DFT results

Q: What does LDA give for stolzite (lead tungstate)?
A: The conduction-band effective mass is 0.92 m0.

Task: estimate the r2SCAN result for LaMoO4 (C2/c).
Answer: net magnetic moment μ 0.17 μB per atom

Task: estimate the r2SCAN+rVV10 result for Fe8MnPdPt2 (Amm2) (remark: not the ground state; doubtful: it includes the strain energy of another functional's geometry).
Answer: heat of formation -0.12 eV/atom

Task: estimate the r2SCAN result for BaIPZr (R3m).
Answer: heat of formation -1.28 eV/atom